First-principles data

Task: estimate the HSE06 on r2SCAN geometries result for an H atom (neighbours In at 2.07 Å (which has 5 O), In at 2.12 Å (4 O), In at 2.14 Å (4 O); nearest O at 2.73 and 2.73 Å) at an O vacancy holding two H (charge +2; as one H on metal and a hydroxyl; the missing O was bonded to 3 In; nearest metals In at 2.1 Å, In at 2.1 Å, In at 2.2 Å, In at 3.0 Å and In at 3.5 Å) in amorphous multicomponent oxide with In, Ga and Zn cations in a mole ratio of 4:1:1 (remark: such values missed their lab check, which had only other elements; a learned potential made the glass; the structure isn't a minimum in HSE06).
Answer: ²H quadrupole coupling constant C_Q -0.029 MHz and EFG asymmetry parameter η 0.65

Task: estimate the DFT-r2SCAN result for an H atom (of a hydroxyl; nearest O at 1.005 and 1.63 Å; its O has In at 2.19 Å (which has 6 O), In at 2.20 Å (6 O), In at 2.32 Å (5 O)) at interstitial H (charge +1; as a hydroxyl; nearest metals Ga at 2.6 Å, Zn at 2.6 Å, In at 2.7 Å, In at 2.7 Å and In at 2.7 Å) in amorphous multicomponent oxide with In, Ga and Zn cations in a mole ratio of 2:3:1 (remark: such values missed their lab check, which had only other elements; a learned potential made the glass; the structure isn't a minimum in HSE06; includes a lasting rearrangement of the glass).
Answer: ²H quadrupole coupling constant C_Q 0.180 MHz and EFG asymmetry parameter η 0.05